1. Ba$_2$O$_6$TiZr (space group P4/mmm, No. 123), pressure: 8 GPa: rigid-ion Morse (force field) V/N 13.2 Å³ per atom
2. IrMnSi (space group Pnma, No. 62): PBEsol ρ$_{calc}$ 11.27 g/cc, nearest-neighbor distance averaged over all atoms 2.415 angstrom, unit-cell parameter a 5.898 angstrom, b 3.827 angstrom, cell length c 7.188 angstrom, mean distance between the iridium site and the 4 closest atoms 2.375 angstrom
3. AuSbS2 (space group C2/m): PBE E$_f$ 0.00 eV/atom
4. orthorhombic GeNi$_2$, -3% (100) biaxial strain, out-of-plane dimension fixed: PBE DOS within ~0.4 eV of E$_F$ 0.437 states/eV per atom, energy relative to the unstrained structure 32.03 meV per atom, mean in-plane stress (negative in compression) -15.12 GPa
5. AsGaIn$_4$Sb$_4$ (space group Cm, No. 8): r²SCAN E$_f$ -0.26 eV/atom
6. CdCuO2 (space group R3m): r²SCAN DOS within ~0.2 eV of E$_F$ 0.610 states/eV per atom, mean Fermi speed 1.824 10⁵ m/s, near-E$_F$ spin polarization -91.94 %, maximum spin magnetic moment on a single atom 0.603 Bohr magnetons
7. N$_5$Ta$_4$V (space group P$\bar{6}$m2, No. 187), +0.8% equibiaxial strain in (0001): WC DOS within ~0.2 eV of E$_F$ 0.076 states/eV per atom
8. AlAs$_4$B$_3$ (space group C2/m, No. 12): PET-OMAD-S (machine-learned potential) (remark: doubtful: it includes the strain energy of another functional's geometry) E$_f$ 0.22 eV/atom
9. C$_4$Si$_3$Sn (space group P$\bar{4}$3m, No. 215), -1.6% uniaxial deformation along [111]: LDA V/N 11.2 Å³ per atom
10. Ge$_2$OSZr$_2$ (space group P4mm, No. 99): PBE E$_f$ -1.25 eV/atom
11. WTiO4 (space group Cmmm): PBEsol E$_f$ -2.49 eV/atom
12. Ba$_2$Co$_3$O$_8$Zr$_2$ (space group I4/mmm, No. 139): PBEsol V/N 13.4 Å³ per atom